## AlN: AlN with 3 N, 1 Sc and 1 Si added, and 2 Al removed, in charge state +1, structure e98c0c
PBEsol results
E_rel (start = 0): 2.04 eV

## HfO2: monoclinic HfO2 with 1 Ag, 1 F and 1 H added, in charge state +2, structure 72155e
r2SCAN results
E_rel (start = 0): -0.28 eV

## Si: silicon with 1 As and 2 Ga added, and 1 Si removed, structure e46c00
r2SCAN results
E_rel (start = 0): -0.57 eV

## SiC: 4H-SiC with 3 Cl and 1 Si added, in charge state +2, structure d86e7b
PBEsol results
E_rel (start = 0): 0.39 eV